With HSE06, we obtain for C on Si's site near the interface of SiO2 on the polar faces of 4H-SiC (1.3 Å into the amorphous SiO2 from interface 1, the Si face, (0001), of 4H-SiC against SiO2, at a site bonded to 4 O) (remark: one site in one model; shallow levels aren't counted) a charge state stable throughout the bandgap of 4H-SiC of 0.00 e.